First-principles data

* rhombohedral CaMgP2Se6 in R3: DFT-r2SCAN electronic part of the relative permittivity (ε_el) 5.71
* InC2N3 in P-1: DFT-r2SCAN electronic part of the relative permittivity (ε_el) 5.45
* Tl2AcAgTe3 in R3m: DFT-r2SCAN electronic part of the relative permittivity (ε_el) 9.16
* cubic UO2(SO4) in I-43d: DFT-r2SCAN electronic part of the relative permittivity (ε_el) 2.94, min. optical phonon freq. 28 cm^-1, highest zone-centre phonon wavenumber with the longitudinal-optical (LO) correction 1157 cm^-1, negative-permittivity bandwidth in the 770–1250 cm⁻¹ range 107 cm^-1
* tetragonal La2CdS4 in I-42d: DFT-r2SCAN electronic part of the relative permittivity (ε_el) 7.40
* SmBiV2O8 in I-4: DFT-r2SCAN electronic part of the relative permittivity (ε_el) 5.49, min. optical phonon freq. 65 cm^-1, highest zone-centre phonon wavenumber with the longitudinal-optical (LO) correction 904 cm^-1, negative-permittivity bandwidth in the 770–1250 cm⁻¹ range 94 cm^-1
* rhombohedral BiAsSe3 in R3m: DFT-r2SCAN electronic part of the relative permittivity (ε_el) 21.13
* clinopyroxene ZnSiO3 in C2/c: DFT-r2SCAN electronic part of the relative permittivity (ε_el) 3.08
* orthorhombic Na3AlAs2 in Ibam: DFT-r2SCAN electronic part of the relative permittivity (ε_el) 6.43
* tetragonal CsPb2Br5: DFT-r2SCAN electronic part of the relative permittivity (ε_el) 4.44
* monoclinic KNbWO6 in P2: DFT-r2SCAN electronic part of the relative permittivity (ε_el) 5.02, min. optical phonon freq. 22 cm^-1, highest zone-centre phonon wavenumber with the longitudinal-optical (LO) correction 971 cm^-1, maximum refractive index n over all polarization directions 2.31, largest principal Born effective charge of Nb 9.59 e
* orthorhombic CsBaF3 in Cmcm: DFT-r2SCAN electronic part of the relative permittivity (ε_el) 2.20, min. optical phonon freq. 21 cm^-1, highest phonon frequency 345 cm^-1
* rock salt BN: DFT-r2SCAN electronic part of the relative permittivity (ε_el) 8.05, lowest optical phonon frequency at Γ -736 cm^-1, highest zone-centre phonon wavenumber with the longitudinal-optical (LO) correction 940 cm^-1; vs experiment: BN (zincblende, F-43m): electronic permittivity 4.46 (300 K)
* tetragonal TiMoB2O8 in I-4m2: DFT-r2SCAN electronic part of the relative permittivity (ε_el) 6.86, lowest optical phonon frequency at Γ 146 cm^-1, highest zone-centre phonon wavenumber with the longitudinal-optical (LO) correction 1138 cm^-1
* tetragonal V2O5 in P4/n: DFT-r2SCAN electronic part of the relative permittivity (ε_el) 5.38, min. optical phonon freq. 96 cm^-1, highest zone-centre phonon wavenumber with the longitudinal-optical (LO) correction 1069 cm^-1, maximum refractive index n over all polarization directions 2.48, largest principal Born effective charge of V 8.08 e; vs experiment: V2O5 (Pmmn): electronic permittivity 4
* hexagonal Sr4I5F3 in P-62m: DFT-r2SCAN electronic part of the relative permittivity (ε_el) 3.59, min. optical phonon freq. 34 cm^-1, highest phonon frequency 318 cm^-1
* monoclinic Rb2BiSbTe4 in P2/m: DFT-r2SCAN electronic part of the relative permittivity (ε_el) 10.69
* rhombohedral PbHfO3 in R3c: DFT-r2SCAN electronic part of the relative permittivity (ε_el) 5.42, lowest optical phonon frequency at Γ 52 cm^-1, highest zone-centre phonon wavenumber with the longitudinal-optical (LO) correction 807 cm^-1, average frequency ω_avg of the polar lattice vibrations 81 cm^-1
* trigonal LiGeAsTe3 in P3m1: DFT-r2SCAN electronic part of the relative permittivity (ε_el) 28.65
* monoclinic SnO2 in C2/m: DFT (LDA) electronic part of the relative permittivity (ε_el) 4.30, lowest optical phonon frequency at Γ 103 cm^-1, highest zone-centre phonon wavenumber with the longitudinal-optical (LO) correction 754 cm^-1, total bandwidth of hyperbolic dispersion 419 cm^-1; vs experiment: SnO2 (rutile, P42/mnm): electronic permittivity 4
* monoclinic Li2ZnSe2 in P2/m: DFT-r2SCAN electronic part of the relative permittivity (ε_el) 5.34, lowest optical phonon frequency at Γ 52 cm^-1, highest zone-centre phonon wavenumber with the longitudinal-optical (LO) correction 406 cm^-1, total bandwidth of hyperbolic dispersion 220 cm^-1
* zinc blende CuCl in F-43m: DFT-r2SCAN electronic part of the relative permittivity (ε_el) 4.53; vs experiment: electronic permittivity 3.57 (zincblende)
* triclinic RbB2F7 in P1: DFT-r2SCAN electronic part of the relative permittivity (ε_el) 1.84
* rhombohedral LiAl(BF4)F3 in R3: DFT-r2SCAN electronic part of the relative permittivity (ε_el) 1.70